Calculated properties

YZnSbO (R-3m) was studied in MACE-MPA-0 (machine-learned potential), where its B_0 equals 64 GPa. YCuNiGe2 (I-4m2) was studied in DFT (PBEsol), where its B_0 equals 124 GPa. Within HSE12, hexagonal HfV₂B₆ (P6/mmm, #191) is found to have a B_0 of 293 GPa. orthorhombic Ti₂MoAl₅ (Pmmm, #47) was studied in DFT (PBEsol), where its B_0 equals 130 GPa. cubic Ba₃MgO (Pm-3m, #221) was studied in SevenNet-0 (machine-learned potential), where its B_0 equals 35 GPa. monoclinic Mg₂AgZnHg₂ (C2/m, #12) was studied in PET-MAD-S 1.6 (machine-learned potential), where its B_0 equals 66 GPa. Within DFT (r2SCAN), AuAgS4 (P2/c) is found to have a B_0 of 43 GPa. Within rev-vdW-DF2, B3N2Sb (R32) is found to have a B_0 of 53 GPa. Within PET-OMat-S+D3(BJ) (machine-learned potential), tetragonal Ti₄Ni₄In₂SbAs (I-4, #82) is found to have a B_0 of 134 GPa. AuRhO2 (P63/mmc) was studied in MACE-MPA-0 (machine-learned potential), where its B_0 equals 141 GPa. Within PET-OMAD-S (machine-learned potential), SrMgCu2Ga2 (P-3m1) is found to have a B_0 of 56 GPa. Within DFT (PBEsol), orthorhombic BiSbO₃ (Pna2₁, #33) is found to have a B_0 of 27 GPa.